First-principles data

wurtzite AlN (P63mc), Hf on Al's site next to interstitial H, in its lowest form at each charge; HSE (remark: the pair may not be bound; not checked against measurements); ΔV_rel (q = +2, E_F = E_V): 10.1 Å^3; relaxation volume (charge state +2, electron reservoir at the CBM): 24.1 Å^3; rate of change of the formation energy with equibiaxial tensile strain in (001), charge +2, Fermi level at the top of the valence band: -53 meV/%; rate of change of the formation energy with uniaxial-stress tensile strain along [100], q = +2, Fermi energy at the valence band edge, lowest value over orientations: -24 meV/%; formation energy change per unit tensile strain under [100] uniaxial stress, highest value over orientations, q = +2, E_F at the valence band maximum: -16 meV/%